First-principles data

| Compound | Space group | Case | Method | Lowest ω_opt(Γ) (< 0 if imaginary) [cm^-1] |
|---|---|---|---|---|
| BN | Fmm2 | +1.2% uniaxial strain along [100] | LDA | 756.7 |
| CrTaO4 | Cmmm, No. 65 | -3% biaxial strain in the (001) plane, other dimensions held | MACE-MPA-0 (machine-learned potential) | 60.75 |
| HfTa3C4 | Pm-3m | at 7.5 GPa | PBE | 152.9 |
| TiSnSSe3 | - | sheet, +1% uniaxial strain along a shortest lattice vector | PBE | 52.79 |